Computed values

ordered Cd0.2Hg0.4Zn0.4S [#160] was studied in PET-OMat-S (machine-learned potential), where its incompressibility equals 56 GPa.
The (10-10) face of Cr2Mo [#194] (12.4 Å thin film) was studied in TM, where its density of electronic states g(E) within roughly 0.2 eV on either side of the Fermi level equals 1.236 states/eV per atom.
orthorhombic Bi2Se3 [Pnma] was studied in r2SCANh, where its theoretical energy gap equals 1.65 eV. In the lab, Bi2Se3 (tetradymite, R-3m) shows a band gap of 0.27 eV (298 K).
Within DFT (PBEsol), the (1 0 0) face of Al2CeZn2 [#139] (6.2 Å thin film) (remark: doubtful) is found to have a surface energy γ of 1.45 J/m^2.
Br substituting for S (site 2 of 6) in Hg2Zn5S6Te [R3m] (1 in 18) was studied in SevenNet-0 (machine-learned potential), where its substitution energy equals -0.39 eV.
A neutral P-on-Ga antisite (next to 4 As) in Ga2Al5PAs6 [Cm] (28-atom cell) was studied in DD-r2SCANH, where its theoretical maximum bandgap in the neighbourhood of the Fermi energy equals 0.774 eV and its theoretical occupied-unoccupied gap equals 0.531 eV.
Within DFT (r2SCAN), Bi at the Ag position in AgInTe2 [#122] (1-in-8 replacement) is found to have a cell length a of 6.607 angstrom, a cell length c of 12.98 angstrom, a doped-site bond distance d_avg, averaged over the 4 nearest neighbours of 3.070 angstrom and a volume change per atom of 3.870 %.
Within DFT (PBEsol), a 2D form of MoNbS3Se (remark: doubtful) is found to have an electron work function of 5.79 eV.
Within DFT (r2SCAN), LaY2Al9 [C2/m] is found to have a cell length a of 9.714 angstrom, a lattice constant b of 5.608 angstrom and a cell length c of 9.347 angstrom.
A (100) film of BaCuSF (about 8 Å thick, with Cl for the outermost F) was studied in DFT (PBEsol), where its E_vac − E_CBM equals 2.97 eV.
GeV6W [#200] was studied in DFT (r2SCAN), where its cell length a equals 4.787 angstrom.
Within PET-OMAD-S (machine-learned potential), TaAu2Cu [P4mm] is found to have an average volume per atom of 15.6 A^3/atom.
The (11-20) face of Al2Ga2NP3 [#156] (9.2 Å thin film) was studied in DFT (PBEsol), where its theoretical energy gap equals 1.53 eV.
The (1 1 0) face of LaSb [#123] (17.5 Å thin film) was studied in r2SCAN+rVV10 (remark: doubtful), where its density of electronic states g(E) within roughly 0.2 eV on either side of the Fermi level equals 0.380 states/eV per atom.
Within PET-OMAD-S (machine-learned potential), the (110) surface of SrCu3Ge2 [C2/m] (11.6 Å film) is found to have a surface energy γ of 1.07 J/m^2.
Within DFT (r2SCAN), the (0 0 1) face of GeTi [#63] (12.8 Å thin film) is found to have a surface energy γ of 1.49 J/m^2.